First-principles data

wurtzite gallium mononitride (P6₃mc, #186), nearest-neighbor Mn_Ga–Hᵢ pair, charge 0, spin 5/2, about C3v symmetry, nucleus: Ga with 4 N at 1.90 to 1.96 Å, 3.28 Å from the atom with the most spin, mean of 6 alike by PBEsol on HSE06 geometries (remark: the isotropic part lacks core polarization) → gallium-69 contact hyperfine constant 19.5 MHz, dipolar hyperfine coupling T(⁶⁹Ga) (A∥ = A_iso + 2T) 0.94 MHz